- a-InGaZnO<sub>4</sub> model prepared by cooling at 3 K/ps, In atom (neighbours O at 2.07, 2.10, 2.15, 2.19, 2.32 and 2.39 Å; nearest metal In at 3.20 Å; 3.29 Å from the defect) at interstitial H (charge 0; as H on metal; nearest metals Zn at 1.7 Å, Zn at 1.7 Å, Ga at 2.8 Å, In at 3.1 Å and In at 3.2 Å): DFT-r2SCAN (remark: a learned potential made the glass; the structure isn't a minimum in HSE06; this method's Ga and In couplings were 30 to 70% too small in two measured radicals; the isotropic part lacks core polarization; this form is never the stable one in HSE06) isotropic ¹¹⁵In hyperfine coupling -36.2 MHz, principal ¹¹⁵In hyperfine value (smallest in size) -34.6 MHz, principal ¹¹⁵In hyperfine value (middle in size) -36.2 MHz, principal ¹¹⁵In hyperfine value (largest in size) -37.7 MHz